Mg₅HgSTe₅ [Pmm2, no. 25], lattice parameters set to Cd₅HgSTe₅ values by MVS => theoretical energy band gap 2.55 eV
V7Co [Im-3m] by HISS => theoretical energy band gap 0.00 eV
SnGe₂Si₅ [Pmm2, no. 25] by SCAN+rVV10 => theoretical energy band gap 0.46 eV
C₁₀H₃₄N₄Li₂O₂₂P₄ [P-1, no. 2] by r2SCAN+D3(BJ) => theoretical energy band gap 4.66 eV
Cs₂NaNF₆ [Fm-3m, no. 225], at 6 GPa by DD-PBE0 => theoretical energy band gap 5.86 eV
ZrNbW₄Cr₂N₄ [I4mm, no. 107], uniaxial [001] strain of +2.4% by OFR2 => theoretical energy band gap 0.00 eV
ZrFeCo₄ [F-43m, no. 216], biaxial ε∥ = -2.4%, (001) plane by DFT-LDA => theoretical energy band gap 0.00 eV
Mn₆Zn₇ [R-3m, no. 166] by DFT-LDA (remark: not the ground state) => theoretical energy band gap 0.00 eV